Simulation summary

crystal	case	theory	remark	result
loss of CO from CoF(CO)₃ to give CoF(CO)₂ in the gas phase	-	r2SCAN-D4//ωB97X-D3(BJ)	not checked against measurements; a ground state's spin is unsure	bond cleavage energy at 0 K 1.17 eV
As_2O≡Ga• defect near the interface of Al₂O₃ on cation-ended In₀.₅Ga₀.₅As(001)	0.5 Å into the In0.5Ga0.5As from interface 2, the lower cation-terminated (001) face of In0.5Ga0.5As against Al2O3, total charge 0, reaction: Ga• + H2O → Ga-OH + H	r2SCAN+rVV10 + transition-state theory with a kT/h prefactor	one path at one site in one model; the released atom ends up bonded, not free; the products have a lower arrangement; not checked against measurements	log10 of the ZPE-corrected reverse rate constant in s⁻¹ at 125 °C 10.5; log10 of the ZPE-corrected reverse rate constant in s⁻¹ at 400 °C 11.7
NO(a) → N(a) + O(a) dissociation step on the Al/Co-terminated CoAl(110) facet	-	r2SCAN+rVV10//rev-vdW-DF2	the same calculation in rev-vdW-DF2 missed its lab check; the slab's lower magnetic state isn't used	intrinsic activation energy of the surface step, from the adsorbed reactant 0.27 eV
amorphous SiO2 with 4.1 OH per nm²	WF6 adsorbed, 1.45 nm² cell	r2SCAN+rVV10	not checked against measurements; one patch of a glass that a learned potential made; the slab has a lower form	adsorption energy of the intact molecule, negative when bound -0.57 eV
bare AlN(10-10)	band of the rock of CH3 bonded to Si (mixed with the rock of CH3 bonded to Al and Si; the 2nd highest in wavenumber of 3 such; 2 modes per cell) at the reacting site after the step SiMe3(NMe2) → SiMe3* + NMe2*, cell covering 0.9 square nanometres	DFT-PBEsol	the product may have lower forms	harmonic freq. (intensity-weighted avg.) 800 cm⁻¹
amorphous InGaZnO4 of low density (5.24 g/cm³)	O atom (bonded to 1 Ga and 2 Zn at 1.83 to 1.96 Å), defect-free, quenched sample 8	HSE06 on r2SCAN geometries	such values missed their lab check; a learned potential made the glass	¹⁷O quadrupole coupling constant (C_Q) 4.95 MHz
amorphous Si₂N₂O with surface coverages of 1.7 nm⁻² for NH₂, 3.4 nm⁻² for OH and 3.4 nm⁻² for NH	reaction N-H* + SiMe3(NMe2) → N-SiMe3* + HNMe2 (SiMe3(NMe2) = (dimethylamino)trimethylsilane), cell footprint 1.18 nm²	r2SCAN+rVV10	this method missed its lab check on barriers; its edge-sharing tetrahedra may be unusually reactive; one patch of a glass that a learned potential made; the slab has a lower form	activation energy from the adsorbed state 1.19 eV; energy of the transition state with respect to the separated reactants 0.38 eV
clean β-Si₃N₄(0001) surface	band of the symmetric Si-N stretch of N bonded to Hf and two Si (mixed with the skeletal bend at Si bonded to Cl, Hf and three N; one mode per cell) at the reacting site after the step HfCl4 → HfCl3* + Cl*, cell covering 1.5 square nanometres	r2SCAN+rVV10	not checked against measurements; the product may have lower forms; less sure, as it couples to atoms that were held	out-of-plane IR intensity per cell 130 km/mol
W(110) (clean) vs. a-SiO₂ (4.1 OH nm⁻²)	initial uptake of (ethylcyclopentadienyl)(pyrrolyl)ruthenium with no inhibitor, gas-phase precursor at a pressure of 10 Pa	transition-state theory on rev-vdW-DF2//r2SCAN+rVV10 (no better than guessing on published processes)	this method missed its lab check on sticking probabilities; first steps on ideal surfaces, not a film's selectivity; one patch of a glass that a learned potential made; the slab has a lower form; this approach missed its lab check on selectivity; uptake on SiO2 is rough; uptake on W(110) may be too high	orders of magnitude by which uptake on W(110) is faster than on SiO₂ at 250 °C 5.6; orders of magnitude by which uptake on W(110) is faster than on SiO₂ at 350 °C 4.8
a free-standing (111) film of 4 cation layers cut from polar orthorhombic (Pca21) HfO2	polar axis c, bare	r2SCAN+rVV10	the same calculation in HSE06 missed its lab check; the k-mesh can miss a band edge	IE from the bulk valence band edge (P⁺ face) 6.52 eV; bulk-referenced ionization potential of the negatively polarized surface 8.28 eV
amorphous In-Zn oxide (In:Zn = 1:5)	12 O atoms (those within 4 Å of the defect) at interstitial H (charge -1; as H on metal; nearest metals Zn at 1.6 Å, Zn at 1.7 Å, Zn at 2.4 Å, Zn at 2.6 Å and Zn at 3.1 Å)	DFT-r2SCAN	not checked against measurements; a learned potential made the glass; usually not the lowest form at this charge; without the cell's charged background, about 0.2 eV higher per unit of positive charge	initial-state ⟨EB(defect) − EB(no defect)⟩ for the O 1s level of the same atoms -0.03 eV
Si–O bond cleavage in Si(OSiH₃)F₂-OSiH₃ (SiO₂ cluster model) by HF with acetic acid in aqueous solution	associative route in 1 M pre-associated etchant with 3 extra explicit solvent waters	PBE0-D3(BJ)/SMD//B3LYP-D4	this method missed its lab check; the change with temperature is unreliable	log10 of the Eyring rate constant per bond (s⁻¹) at 80 °C and 1 M preassociated etchant 4.7
amorphous 1:1:2 indium-gallium-zinc oxide	O atom (bonded to 1 Ga and 2 Zn; to 1 In, 1 Ga and 2 Zn without the defect; 3.17 Å from the defect) at interstitial H (charge +1; as a hydroxyl; nearest metals Zn at 2.3 Å, In at 2.6 Å, In at 2.8 Å, Ga at 2.8 Å and Zn at 3.3 Å)	HSE06 on r2SCAN geometries	such values missed their lab check; a learned potential made the glass	¹⁷O quadrupole coupling constant (C_Q) 2.59 MHz
one Ir atom on a defect-free, freestanding hexagonal SiO₂ bilayer	-	HSE06+rVV10 on r2SCAN+rVV10 geometries	the same calculation in r2SCAN+rVV10 missed its lab check	E_sheet + E_free atom − E_sheet+atom at the most stable site 0.96 eV
bare r-SnO₂(110) (r = rutile)	reaction Sn* + MoF6(g) → [1 Mo in Sn's place, with 2 F adsorbed]* + SnF4(g) at a top Sn atom (originally bonded to 5 O), simulation cell with a 1.29 nm² cross-section parallel to the surface	ωB97M-V//r2SCAN+rVV10	not checked against measurements; sensitive to the slab's thickness	reaction energy of the conversion -0.78 eV
gas-phase reaction MoOCl4 + Si(OH)2(OSiH3)2 → MoO(OSi(OH)(OSiH3)2)Cl3 + HCl	second reactant: a molecular model of a geminal silanol; surface modeled: silica	ωB97X-D3(BJ)	-	newly formed H–Cl bond distance in product 2 1.28 angstrom; MBO(H–Cl) for the new bond in the second product 0.99